Cs2CaPu3O12 (P-1); r2SCAN+U; magnetic moment: 0.11 μB/atom